Simulation summary

PBE0@PBE predicts that ZnLiKS2 (I-4m2, no. 119) has a computed minimum vertical band gap of 4.466 eV. Experimentally, bulk In0.5Ga0.5P (R3m) has a band gap of 1.8 eV (spontaneously ordered sample, approximate value). HSE06@PBE predicts that CuPt-ordered In0.5Ga0.5P(11-20) (R3m, no. 160) (d_slab = 4.1 Å) has a computed minimum vertical band gap of 2.748 eV.